With LDA, we obtain for a sheet of P an IP of 6.48 eV.
With LDA, we obtain for a sheet of Sb2Te3 (-0.5% in-plane biaxial strain) an IP of 5.05 eV.
Calculations on a sheet of Mo2WS6 with RPBE+SOC yield an IP of 5.67 eV.
With GGA-PBEsol, we obtain for a sheet of InBiSe3 (+2.4% in-plane uniaxial strain perpendicular to the shortest lattice vector) an IP of 5.69 eV.
Calculations on a sheet of SnPbI6 (+4.8% in-plane biaxial strain) with HSE06+D3(BJ) yield an IP of 6.97 eV.
Calculations on a sheet of MoW3S8 (-1% in-plane uniaxial strain perpendicular to the shortest lattice vector) with GGA-PBEsol yield an IP of 5.78 eV.
With GGA-PBEsol, we obtain for a sheet of MoWS3Se (remark: doubtful) an IP of 5.47 eV.
With LDA, we obtain for a sheet of CrBr3 an IP of 6.28 eV.